First-principles data

* α-cristobalite SiO2(101) with 4.9 single silanols per nm², reaction O-H* + Ru(PhEt)(Et-chd) → O-Ru(Et-chd)(PhEt·H)* (Ru(PhEt)(Et-chd) = (1-ethyl-1,4-cyclohexadiene)(ethylbenzene)ruthenium), 1.63 nm² cell: ωB97M-V//r2SCAN+rVV10 (remark: not checked against measurements) E(adsorbed products) − E(separated reactants), with the surface annealed -0.38 eV
* clean Cu(111), reaction Ru(tmm)(CO)3 → Ru(tmm)(CO)2* + CO* (Ru(tmm)(CO)3 = tricarbonyl(trimethylenemethane)ruthenium) at a full inhibitor layer of imidazole (bound by imidazole → C3H3N2* + ½ H2; 6.1 per nm²), A = 1.48 nm² per cell: optB88-vdW//r2SCAN+rVV10 (remark: not checked against measurements; a product has no bond to the surface, and might desorb; a surface atom is drawn up, over an unknown barrier) reaction energy from the separated reactants to the adsorbed products 1.02 eV
* non-crystalline HfO2 with 6.7 surface OH groups per square nanometer, reaction [CHO2]* + HfCl4 → Cl* + [CHO2]HfCl3* at a full inhibitor layer of HCOOH (bound by HCOOH + OH* → CHO2* + H2O; 6.7 per nm²), A = 1.19 nm² per cell: HSE06-D3(BJ)//r2SCAN+rVV10 (remark: not checked against measurements; in the adsorbed product the ligand only bridges to the surface; one patch of a glass that a learned potential made) reaction energy from the separated reactants to the adsorbed products -1.19 eV
* clean Ru(0001), reaction HfCp2Me2 → C12H15Hf* + H* (by C-H scission; HfCp2Me2 = bis(cyclopentadienyl)dimethylhafnium) at a full inhibitor layer of butanal (bound by butanal → C4H7O* + ½ H2; 3.8 per nm²), less one molecule per cell,, A = 1.57 nm² per cell: rev-vdW-DF2//r2SCAN+rVV10 (remark: not checked against measurements) reaction energy from the separated reactants to the adsorbed products -0.88 eV
* bare W(110), reaction SiH3(NSi2H6) → SiH3(NSi2H6)* (between the inhibitors) at a full inhibitor layer of aniline (bound by aniline → C6H6N* + ½ H2; 2.7 per nm²), 1.48 nm² cell: optB88-vdW//r2SCAN+rVV10 (remark: not checked against measurements; the inhibitors move aside, over an unknown barrier) reaction energy from the separated reactants to the adsorbed products -1.80 eV
* bare (100) face of TiN, reaction Co(CO)3(NO) → O* + C3CoNO3*, A = 1.16 nm² per cell: r2SCAN+rVV10 (remark: not checked against measurements; other bonds change too) E(adsorbed products) − E(separated reactants), with the surface annealed -3.50 eV
* amorphous Al2O3 with 7.2 OH per nm², reaction O-H* + MoCl5 → O-MoCl4* + HCl at a full inhibitor layer of benzoic acid (bound by PhCOOH + OH* → C7H5O2* + H2O; 4.5 per nm²), less one molecule per cell,, 1.11 nm² cell: optB88-vdW//r2SCAN+rVV10 (remark: not checked against measurements; one patch of a glass that a learned potential made; other bonds change too; the slab has a lower form) reaction energy from the separated reactants to the adsorbed products -1.19 eV, ΔE_rxn (separated reactants → separated products) -1.11 eV
* amorphous MoO3 with 4.1 OH per nm² (a model of molybdenum's native oxide), reaction [C5H4N]H* + MoCl5 → [C5H4N]MoCl4* + HCl at a full inhibitor layer of pyridine (bound by pyridine → C5H4N* + H*; 2.0 per nm²), 1.46 nm² cell: optB88-vdW//r2SCAN+rVV10 (remark: not checked against measurements; a structure isn't fully relaxed; its electronic state is in doubt; may be too low, as electrons probably enter the slab's coarsely sampled conduction band; one patch of a glass that a learned potential made) reaction energy from the separated reactants to the adsorbed products -1.42 eV
* Si0.5Ge0.5(100) with OH on each dimer's Si and H on its Ge, on alternate sides of the row, reaction Ge-H* + Ru(tmm)(CO)3 → Ge-Ru(CO)3(tmm·H)* (Ru(tmm)(CO)3 = tricarbonyl(trimethylenemethane)ruthenium), A = 1.22 nm² per cell: optB88-vdW//r2SCAN+rVV10 (remark: not checked against measurements; one random arrangement of the alloy) reaction energy from the separated reactants to the adsorbed products -1.11 eV
* bare Mo(110), reaction MoO2Cl2 → MoOCl2* + O* at a full inhibitor layer of CF3C2H4SH (bound by CF3C2H4SH → C3H4SF3* + ½ H2; 5.9 per nm²), less one molecule per cell,, 1.54 nm² cell: rev-vdW-DF2//r2SCAN+rVV10 (remark: not checked against measurements; other bonds change too; the inhibitors move aside, over an unknown barrier; the reference layer relaxed to a lower form) reaction energy from the separated reactants to the adsorbed products -3.11 eV
* Ge(100)-(2×1), with one H on each dimer atom, reaction Ge-H* + MoF6 → Ge-MoF5* + HF, 1.28 nm² cell: rev-vdW-DF2//r2SCAN+rVV10 (remark: not checked against measurements) ΔE_rxn (separated reactants → separated products) 0.11 eV